Computed values

Calculations on GaAu6Sr4Si (space group Fmm2) with HSE12s+SOC (remark: doubtful: the cell and its end members may not have kept one structure) yield a mixing energy relative to Sr2Au3Ga and Sr2Au3Si in the Pmm2 structure of -5.027 meV per atom.